According to HSE06, Al3NiMn2(110) surface (P4/mmm, #123) (7.8 Å slab) has a calculated E_gap of 0.0 eV.